{"compound": "TlV4O10", "space_group": "C2/m, no. 12", "method": "r2SCAN+U", "ρ [g/cm3]": 4.62, "energy relative to competing phases [meV atom⁻¹]": 6}
{"compound": "Cu2MgSnSe4", "space_group": "I-4", "method": "r2SCAN meta-GGA", "ρ [g/cm3]": 5.07, "energy relative to competing phases [meV atom⁻¹]": 21, "crystal binding energy relative to isolated atoms [eV per atom]": 3.47, "observed": "Cu2MgSnSe4 (tetragonal, I-42m): density = 5.197 g/cm³ (X-ray density)"}
{"compound": "ScSbO4", "space_group": "Pbcn, no. 60", "method": "r2SCAN+rVV10", "ρ [g/cm3]": 5.39, "energy relative to competing phases [meV atom⁻¹]": 36, "crystal binding energy relative to isolated atoms [eV per atom]": 5.65}
{"compound": "FeCoP", "space_group": "Pnma", "method": "revTPSS", "ρ [g/cm3]": 7.74, "density of states at the Fermi energy [per eV per atom]": 0.21}
{"compound": "Ti(CO3)2", "space_group": "P2_1/c, no. 14", "method": "r2SCAN meta-GGA", "ρ [g/cm3]": 2.67, "energy relative to competing phases [meV atom⁻¹]": 47, "crystal binding energy relative to isolated atoms [eV per atom]": 6.08}
{"compound": "Pb3Bi2Po2S4", "space_group": "R-3m", "method": "r2SCAN+rVV10", "ρ [g/cm3]": 8.18, "energy relative to competing phases [meV atom⁻¹]": 2, "crystal binding energy relative to isolated atoms [eV per atom]": 3.36}
{"compound": "K2Mg3SiP4", "space_group": "C222, no. 21", "method": "r2SCAN+rVV10", "ρ [g/cm3]": 2.13, "energy relative to competing phases [meV atom⁻¹]": 28, "crystal binding energy relative to isolated atoms [eV per atom]": 3.32}
{"compound": "Na2MgSnTe4", "space_group": "I222, no. 23", "method": "r2SCAN+rVV10", "ρ [g/cm3]": 4.73, "crystal binding energy relative to isolated atoms [eV per atom]": 2.96}